DFT results

When PbZnSeTe (R3m) is calculated with GGA-PBEsol, the lowest zone-center optical phonon frequency (negative if imaginary) is 34.65 1/cm.

When trigonal Te is calculated with PET-OMat-S+D3(BJ) (machine-learned potential), the lowest zone-center optical phonon frequency (negative if imaginary) is 82.26 1/cm.

When Ba<sub>2</sub>ZrHfO<sub>6</sub> (P4/mmm) is calculated with GGA-PBE, the lowest zone-center optical phonon frequency (negative if imaginary) is 74.77 1/cm, the average ε<sub>∞</sub> is 4.755, the static refractive index n(0) averaged over directions is 2.181 and the n<sub>e</sub> − n<sub>o</sub> is 0.001.

When InBAl<sub>2</sub>P<sub>4</sub> (Pm) (in the unit cell of InBAl<sub>2</sub>As<sub>4</sub>) is calculated with LDA, the lowest zone-center optical phonon frequency (negative if imaginary) is 90.37 1/cm.

We ran MACE-MPA-0+D3(BJ) (machine-learned potential) on Al<sub>2</sub>B<sub>2</sub>N<sub>2</sub>AsP (P-6m2) (remark: doubtful: it relaxed to a cell whose proportions differ from the given one's by over 8%) and found that its lowest zone-center optical phonon frequency (negative if imaginary) is -108.7 1/cm.

We ran MACE-MPA-0+D3(BJ) (machine-learned potential) on ZrTiO<sub>4</sub> (I-4m2) (ε<sub>biax</sub> = -2% in the (001) plane) and found that its lowest zone-center optical phonon frequency (negative if imaginary) is -68.66 1/cm.

We ran PET-OMat-S (machine-learned potential) on Hf2TiVO8 (C2/m) and found that its lowest zone-center optical phonon frequency (negative if imaginary) is -77.97 1/cm.

When B<sub>2</sub>CSe (P3m1) is calculated with rev-vdW-DF2, the lowest zone-center optical phonon frequency (negative if imaginary) is 166.4 1/cm.

We ran GGA-PBEsol on PbSi<sub>7</sub>C<sub>8</sub> (P3m1) and found that its lowest zone-center optical phonon frequency (negative if imaginary) is 60.57 1/cm.

We ran GGA-PBE on Pd<sub>2</sub>Si (Fm-3m) (ε<sub>biax</sub> = +1.5% in the (001) plane) and found that its lowest zone-center optical phonon frequency (negative if imaginary) is 168.1 1/cm.

We ran GGA-PBEsol on 4H-Cu (+1% axial strain in the [11-20] direction) and found that its lowest zone-center optical phonon frequency (negative if imaginary) is 77.76 1/cm.

When cubic perovskite CsSnF<sub>3</sub> is calculated with GGA-PBE, the lowest zone-center optical phonon frequency (negative if imaginary) is -184.9 1/cm.

We ran CHGNet 0.3.0+D3(BJ) (machine-learned potential) on tetragonal HfO<sub>2</sub> (ε<sub>biax</sub> = -2% in the (110) plane) and found that its lowest zone-center optical phonon frequency (negative if imaginary) is -90.42 1/cm.

We ran PET-OMAD-S (machine-learned potential) on HfTi2NbSi8 (Pm) and found that its lowest zone-center optical phonon frequency (negative if imaginary) is 126.6 1/cm.

We ran PET-OMat-S (machine-learned potential) on Cr<sub>2</sub>AlGaO<sub>6</sub> (R3) (remark: not the ground state) and found that its lowest zone-center optical phonon frequency (negative if imaginary) is 198.9 1/cm.

When WMoCo<sub>2</sub> (Cmmm) is calculated with PET-OMat-S (machine-learned potential), the lowest zone-center optical phonon frequency (negative if imaginary) is 70.81 1/cm.